DFT results

gas-phase reaction Si(CH3)3(OCH3) + HOSiH2OSiH2OH → Si(CH3)3(OSiH2OSiH2OH) + CH3OH, second reactant: a molecular model of a pair of neighbouring silanols; surface modeled: silica
functional: ωB97X-D3(BJ)
H-O Mayer bond order (new bond in the second product): 0.98

gas-phase reaction HfCl4 + HOSiH2OSiH2OH → Hf(OSiH2OSiH2OH)Cl3 + HCl, second reactant: a molecular model of a pair of neighbouring silanols; surface modeled: silica
functional: ωB97X-D3(BJ)
H-O Mayer bond order (longer reacting bond in the second reactant): 0.93

the gas-phase reaction MoOF4 + HOSiH2OSiH2OH → MoO(OSiH2OSiH2OH)F3 + HF, second reactant: a molecular model of a pair of neighbouring silanols; surface modeled: silica
functional: ωB97X-D3(BJ)
H-O Mayer bond order (longer reacting bond in the second reactant): 0.93